DFT results

Calculations on V2Al3Zn3 in C222 with DFT (PBEsol) yield a mean interatomic distance between zinc and its 12 nearest neighbouring atoms of 2.717 Å.